Computed values

Q: What does MGGAC give for cherepanovite (RhAs) (+1.6% uniaxial deformation along [001])?
A: The average DOS within approximately ±0.2 eV of the Fermi level is 0.418 states/eV per atom.

Q: What does r²SCAN-L give for LaGaAsBi [C222₁, No. 20] (in the unit cell of LaGaSbBi) (remark: doubtful)?
A: The average DOS within approximately ±0.2 eV of the Fermi level is 0.065 states/eV per atom.

Q: What does TM give for ordered ZrSnS₂.₅Se₁.₅ [P3m1, No. 156]?
A: The effective mass of electrons is 0.59 m₀.

Q: What does PET-OMat-S (machine-learned potential) give for CsGeTaS₅ [P-1, No. 2] (1 GPa)?
A: The average volume per atom is 27.0 Å^3/atom.

Task: estimate the WC result for ordered Cu₂ZnSi₀.₅Ge₀.₅Se₂Te₂ [Amm2, No. 38].
Answer: calculated bandgap energy 0.00 eV

Q: What does DFT-HSE06 give for TiRh3 [Pm-3m] (+5.4% shear strain between [110] and [001])?
A: The calculated bandgap energy is 0.00 eV.
Experiment gives unstrained TiRh3 (Pm-3m) a band gap of 0 eV (a metal, no gap).

Q: What does DFT (LDA) give for ordered CdS₀.₅Se₀.₅ [Pmmn, No. 59] (remark: doubtful)?
A: The average DOS within approximately ±0.2 eV of the Fermi level is 0.265 states/eV per atom.

Q: What does DFT-HSE06 give for intermetallic IrNi₃Cu₆Al₂ [P3m1, No. 156]?
A: The average DOS within approximately ±0.4 eV of the Fermi level is 0.287 states/eV per atom.

Q: What does r²SCAN+D3(BJ) give for Al₃B₃N₅Sb [Cm, No. 8]?
A: The average DOS within approximately ±0.4 eV of the Fermi level is 0.138 states/eV per atom.

Task: estimate the DFT-r2SCAN result for ordered Hf₀.₅Zr₀.₅Co₂ [F-43m, No. 216].
Answer: formation energy from the elements -0.17 eV atom⁻¹

Q: What does HSE06+D3 give for CuAs2O6 [P-1]?
A: The magnetic moment is 0.11 Bohr magnetons per atom.

Task: estimate the DFT-r2SCAN result for lithium silver gold antimonide (Li₂AgAuSb₄) [P1, No. 1].
Answer: calculated bandgap energy 0.00 eV

Task: estimate the N12-SX result for calcium zinc oxide (Ca₄ZnO₅) [I4, No. 79] (+1.5% (001) biaxial strain).
Answer: calculated minimum direct energy gap 4.809 eV

Task: estimate the DFT-r2SCAN result for barium titanium oxide (BaTi₂O₅) [C2/m, No. 12] (+2.25% shear deformation between [100] and [010]).
Answer: elastic strain energy 0.483 meV per atom and τ 1.879 GPa

Task: estimate the SevenNet-l3i5 (machine-learned potential) result for intermetallic Zr₂CrMnCo₂ [Cmcm, No. 63] (biaxially strained by +3% in the (100) plane, cell otherwise fixed).
Answer: elastic strain energy 27.22 meV per atom and average in-plane normal stress (+ tensile, − compressive) 9.305 GPa

Q: What does DFT-r2SCAN give for yttrium nitride (Y₂N₃) [P-3m1, No. 164]?
A: The average DOS within approximately ±0.2 eV of the Fermi level is 1.221 states/eV per atom.